Calculated properties

Within r2SCAN+rVV10, BiSc2O3Cl3 (space group P31m, no. 157) is found to have a bulk modulus of 79 GPa. Within r2SCAN+rVV10, ordered CdSe0.25S0.75 (space group Pm-3m, no. 221) is found to have a bulk modulus of 83 GPa. When SiC (phase not stated) is measured, the bulk modulus is 220 GPa (approximate). silicon carbide (SiC) (space group Pbam, no. 55) was studied in r²SCAN, where its bulk modulus equals 219 GPa. Within r²SCAN, yttrium tungstate (Y2W3O12) (space group R-3c, no. 167) is found to have a bulk modulus of 49 GPa.